Computed values

Task: estimate the DFT-r2SCAN result for LiCa3SbO6 (R-3c, no. 167).
Answer: cell volume per atom 12.5 Å³ per atom

Task: estimate the DFT-r2SCAN result for ZrCo3Ga2 (P-3m1).
Answer: cell volume per atom 13.2 Å³ per atom